DFT results

cubic Ta3Ni in Pm-3m by PBE => density of states N(E) averaged over approximately E_F ± 0.2 eV 1.206 states/eV per atom, mean Fermi velocity ⟨v_F⟩ 3.411 10⁵ m/s
fluorite-type purple plague by revPBE => density of states N(E) averaged over approximately E_F ± 0.2 eV 0.301 states/eV per atom, mean Fermi velocity ⟨v_F⟩ 11.22 10⁵ m/s